r²SCAN+rVV10 predicts that the band of the Si-O stretch of OH bonded to Si (mixed with the motion of the slab's own bonds; the higher in wavenumber of 2 such; one mode per cell) at the reacting site before the step O-MoCl4* + H2O → O-MoCl3(OH)* + HCl (earlier: MoCl5 binds at O-H and loses Cl as HCl) on (101)-oriented alpha-cristobalite SiO<sub>2</sub> with 4.9 Q3 Si-OH surface sites per nm² (in-plane cell area of 1.6 nm²) (remark: such values missed their lab check in r2SCAN+rVV10) has a harmonic frequency ω of 966 cm⁻¹.